Formula, Space group, System, Functional, Computed band gap [eV], experiment
ordered Hf0.25Zr0.75O2, "Amm2, No. 38", "(001) biaxial strain, ε = -3%", vdW-DF-cx, 4.37, -
AlInGa2Sb4, "Pm, No. 6", "(001) biaxial strain, ε = -0.8%", DFT (PBEsol), 0.00, -
ordered WSe1.5Te0.5, "P3m1, No. 156", "P3m1 chemical order, 24% hetero-pairs", HSE06@PBE, 1.14, -
2H-tungsten diselenide, -, "under biaxial strain of -3% in the (0001) plane, other dimensions fixed", GLLB-SC, 1.22, "unstrained WSe2 (2H, P63/mmc): band gap 1.2 eV (bulk, indirect)"
HfZrO4, P-4m2, -, r²SCAN0, 7.07, -
Hf3ZrSe3STe4, "Cm, No. 8", -, DFT-LDA, 0.00, -
MgO (magnesia), "P42/mnm, No. 136", +2% [001] uniaxial strain, DFT (PBEsol), 3.31, "unstrained MgO (rock-salt, Fm-3m): band gap 7.8 eV (approximate)"
GeSi8C3, Cm, +1% uniaxial strain along [001], DFT (PBE), 0.00, -
ordered Hf1.5Zr0.5N, "Amm2, No. 38", +2.4% [001] uniaxial strain, DFT (PBE), 0.00, -
Pb2SSe, -, "sheet, +2% uniaxial strain in its plane, at right angles to a shortest lattice vector, other dimensions held", DFT (PBEsol), 1.20, -
orthorhombic bismuth fluoride, -, "(001) biaxial strain, ε = +2%", PW91, 5.10, -
cubic zinc(II) sulfide, -, "under biaxial strain of +2% in the (001) plane, other dimensions fixed", GW (G0W0 from LDA), 3.14, "unstrained ZnS (β, F-43m): band gap 3.66 eV"